Calculated properties

Calculations on InMe3 adsorbed on amorphous SiO2 with 2.1 OSiMe3 and 2.1 OH per nm² (not dissociated, surface concentration 0.69E14 cm-2) with r²SCAN+rVV10 (remark: distant slab atoms move, so it may depend on the cell's size; one small patch, and a learned potential made the glass; the surface is metastable, as it has a lower form) yield a total Bader charge summed over the adsorbate atoms, net of nuclear charge of -0.02 e and an adsorbate-induced shift of the vacuum level of 0.27 eV.
Calculations on Si substituting for Mo at the coincidence interface of tetragonal MoSi2(110) with Ti(0001) (one antisite atom per 0.71 nm², matched at 4:9 surface cells, rotated by 0.1°, Ti strained by 2.8% and 2.5%) with GGA-PBEsol (remark: the same calculation in r2SCAN missed its lab check; an idealized interface, with no sites tried inside the Ti; a lower, rearranged form isn't counted; the conductor would break within itself first) yield a Rice–Wang change in ideal work of separation per antisite atom, antisite on the Ti fracture surface (negative if embrittling) of 0.25 eV.
Calculations on the gas-phase dissociative ionization e⁻ + Ru(allyl)2 → Ru(allyl)⁺ + allyl + 2 e⁻ with PBE0-D3(BJ)//ωB97X-D3(BJ) (remark: not checked against measurements; a ground state's spin is unsure) yield a thermochemical reaction threshold ΔE(0 K) of 9.55 eV.
With GGA-PBEsol, we obtain for lanthanum-doped tetragonal ZrO2 (P42/nmc) with a dopant cation fraction of 12.5%, compensating oxygen vacancies at a site fraction of 3.12% and the dopants filling neighboring cation planes one by one along the polar phase's c direction (no applied stress or strain, modeled with a Zr28La4O62 cell) (remark: not checked against measurements; the tetragonal cell is distorted, and is tetragonal only on average) an average high-frequency dielectric constant ε∞ of 5.44.
With PBE0-D3(BJ)//ωB97X-D3(BJ), we obtain for Mg⁺ production in the gas phase through e⁻ + MgI → Mg⁺ + I + 2e⁻ (remark: not checked against measurements) a thermochemical reaction threshold ΔE(0 K) of 9.62 eV.
With CCSD(T)//ωB97X-D3(BJ), we obtain for dissociative electron attachment to gas-phase SiHCl2Br yielding H⁻ and SiCl2Br (remark: not checked against measurements) a thermochemical reaction threshold ΔE(0 K) of 3.16 eV.
With optB88-vdW//rev-vdW-DF2, we obtain for L12 TiZn3 (remark: not checked against measurements) an enthalpy of formation of -0.2 eV/atom.
With transition-state theory with Eckart tunneling on ωB97M-V//ωB97X-D3(BJ), we obtain for the reaction of HfF4 with SiH2Cl2 to form Hf(SiHCl2)F3 and HF in the gas phase (remark: not checked against measurements) a log10 k at 100 °C (high-pressure limit, k in cm³ molecule⁻¹ s⁻¹) of -42.1, a log10 k at 200 °C (high-pressure limit, k in cm³ molecule⁻¹ s⁻¹) of -36.1, a log10 k at 300 °C (high-pressure limit, k in cm³ molecule⁻¹ s⁻¹) of -32.2 and a log10 k at 400 °C (high-pressure limit, k in cm³ molecule⁻¹ s⁻¹) of -29.5.
With r²SCAN with semicore states, we obtain for an O atom (bonded to 1 In and 2 Ga at 1.86 to 2.14 Å) in amorphous InGaZnO4 (cooled at 3 K/ps) (defect-free, quenched sample 2) (remark: such values missed their lab check; a learned potential made the glass) a ¹⁷O quadrupole coupling constant (C_Q) of 5.61 MHz.
Calculations on H_i defect in amorphous In-Sn oxide, cation ratio In:Sn = 9:1 (independent structural model 5 with 153 atoms) with HISS (remark: a learned potential made the glass; not checked against measurements) yield an energy below the CB edge at which the formation energies of the most stable +1 site and the most stable -1 site cross (hydride only for charge -1) of -1.14 eV and an EC − ε(+1/-1) with each charge state at its lowest-energy site of -0.91 eV.
Calculations on an H atom (of a hydroxyl; nearest O at 0.984 and 1.70 Å; its O has Ga at 2.05 Å (which has 5 O), Ga at 2.20 Å (4 O), In at 2.40 Å (7 O)) at interstitial H (charge -1; as a hydroxyl; nearest metals Ga at 2.5 Å, Ga at 2.6 Å, Ga at 2.6 Å, Ga at 2.6 Å and In at 2.6 Å) in amorphous In-Ga-Zn oxide (In:Ga:Zn = 1:2:1) with HSE06 on r²SCAN geometries (remark: such values missed their lab check, which had only other elements; a learned potential made the glass; metals trap two of the electrons, and in HSE06 such forms are almost never as stable as charge +1) yield a ²H quadrupole coupling constant C_Q of 0.227 MHz and a ηQ of 0.04.
With harmonic transition-state theory on RPBE//rev-vdW-DF2, we obtain for the carbon-depositing step CH2C* → CH2* + C* on silicon-terminated NiSi2(111) (remark: the surface itself rearranges; a much lower path may exist) a log₁₀ of the forward rate constant kf (s⁻¹) at 200 °C of -15.1, a log₁₀ of the forward rate constant kf (s⁻¹) at 300 °C of -10.1, a log₁₀ of the forward rate constant kf (s⁻¹) at 400 °C of -6.6 and a log10 of the reverse rate coefficient in s⁻¹ per surface site at 300 °C, for unit coverages of the reacting species of 1.6.
With r²SCAN+rVV10, we obtain for one Ir atom on free-standing pristine monolayer MoS2 in the 1H phase, under 2% biaxial tension (TS for passing through the sheet) an E_def of the sheet of 6.40 eV.
With B2GP-PLYP-D3(BJ)//ωB97X-D3(BJ), we obtain for dissociative electron attachment to gas-phase HCOF yielding F⁻ and HCO (remark: not checked against measurements) a thermochemical reaction threshold ΔE(0 K) of 1.70 eV.
Calculations on the silicon vacancy (V_{Si}) in hafnon (hafnium(IV) silicate) (charge -1, spin 1/2, about C1 symmetry, nucleus: O with 1 Si at 1.63 Å and 2 Hf at 2.14 to 2.22 Å, 2.65 Å from the atom with the most spin) with PBEsol on HSE06 geometries (remark: the sign means little, as η is near 1) yield an electric quadrupole interaction constant eQV_zz/h of O-17 of -2.30 MHz.
Calculations on the reaction Hf(NMe2)4 → Hf(NMe2)3* + NMe2* (dissociative adsorption) on bare bixbyite In2O3(111) (cell cross-section 1.78 nm² parallel to the surface) with r²SCAN+rVV10 (remark: the saddle covers only a later part of the step) yield a TS distance between the Hf and O atoms that become bonded of 1.96 angstrom, a TS distance between the N and In atoms that become bonded of 2.20 angstrom, a d(Hf–N) at the TS (bond cleaved) of 2.79 angstrom and a lower-bound estimate of the transition structure's imaginary frequency of 20 cm⁻¹.